First-principles data

crystal  space group  functional  energy difference E(lowest other structure found) − E(crystal) with both relaxed by an ML potential instead of DFT [meV/atom]
Sc4CS3  P2/c, monoclinic  a learned potential  -11